Simulation summary

With r2SCAN+rVV10, we obtain for a slab model of the tetragonal ZrO2 (112) surface (P42/nmc, free-standing, 8 cation layers) (indexing cell: 3.6 × 3.6 × 5.2 Å, surface substitution: 3 O by 2 N, substitutions per face: 1 per 37 Å² cell) (remark: not checked against measurements; it may have no barrier to the lower form; only metastable) an energy above the lowest structure found for this film of 22 meV per cation.